{"compound": "MgZn", "space_group": "Pm-3m, No. 221", "system": "under an applied pressure of 7.5 GPa", "method": "PET-MAD-S 1.6 (machine-learned potential)", "remark": "without LO-TO splitting", "highest optical phonon frequency at Γ [cm-1]": 267}
{"compound": "SiSn", "space_group": "P3m1, No. 156", "method": "PBEsol", "volume per atom [Å^3/atom]": 26.8}